At the r²SCAN level, Y3Ni7Pd2 (space group R-3m) shows a mean Bader basin volume (Y) of 14.4 Å³, a mean Bader basin volume (Ni) of 14.5 Å³ and a mean Bader basin volume (Pd) of 17.5 Å³. According to r2SCAN+rVV10, triclinic C$_{10}$H$_{10}$N$_{2}$S$_{6}$ (space group P$\bar{1}$) has a mean Bader charge (C) of 0.04 e, a mean Bader charge (H) of 0.05 e, a mean Bader charge (N) of -1.28 e and a mean Bader charge (S) of 0.29 e.